| Compound | Space group | Case | Functional | Result |
|---|---|---|---|---|
| SnAs4Se7 | P-3m1, #164 | free carriers (electrons) | HSE06 + spin-orbit coupling | maximum PF/τ at room temperature with a Seebeck coefficient of at least 100 μV/K in magnitude 2.2 ×10¹⁰ W/(m K² s) |
| ScLu3O6 | R-3, #148 | Sc_{i}, in the growth limit that most favours this defect | r²SCAN with HSE06 band edges | formation energy (EF = Eg/2) -0.74 eV |